Calculations on a C atom (bonded to 2 C and N) of intact adsorbed aniline on bare monoclinic-phase ZrO2 (-111) substrate (θ = 0.75 nm⁻²) with r2SCAN+rVV10 yield a carbon–carbon bond length of 1.40 angstrom, a C–N bond length of 1.43 angstrom and a vertical distance above the highest heavy atom of the adsorbate-free surface of 1.6 angstrom.
With DFT-r2SCAN, we obtain for the C_i–C_i center in 4H-silicon carbide (space group P6_3mc) (polytype 4H, total charge Q = 0, local symmetry Cs) a shortest C–C bond length at the defect of 1.354 angstrom and a net μ_spin of 0 Bohr magnetons.
Calculations on the C_Al–C_O center in α-alumina (space group R-3c) (q = -1, point group C1) with HSE06 at r2SCAN's lattice yield a C–C bond length at the defect of 1.321 angstrom.
Calculations on a C atom (in C7H8OSi; bonded to 2 C and Si) of the adsorbed product of the step O-H* + O-SiPh(OMe)2* → (O)2SiPh(OMe)* + MeOH (earlier: SiPh(OMe)3 binds at O-H and loses OMe as MeOH) on amorphous SiO2 with 4.1 OH per nm² (coverage 0.69 per nm²) with r2SCAN+rVV10 (remark: one small patch, and a learned potential made the glass; the surface is metastable, as it has a lower form; the product may have lower forms) yield a carbon–carbon bond length of 1.40 angstrom, a C–Si bond length of 1.84 angstrom and a vertical distance above the highest heavy atom of the adsorbate-free surface of 2.0 angstrom.
With DFT-r2SCAN, we obtain for the C_O–C_O center in m-hafnium oxide (q = +1, 3-coordinate O site, point group C1) a C–C bond length at the defect of 1.300 angstrom and a net μ_spin of 1 Bohr magnetons.